crystal, symmetry, case, functional, remark, ideal strength under biaxial loading estimated at the strain where the r2SCAN stress–strain curve peaks [GPa]
Ga2O3, C2/m, "β-gallia-type structure, axes b < c < a, β = 104°, in biaxial tension in (010), equal strains in the plane, free along its normal", HSE06 on r²SCAN geometries, not checked against measurements; in r2SCAN an instability sets in before the peak, 21.9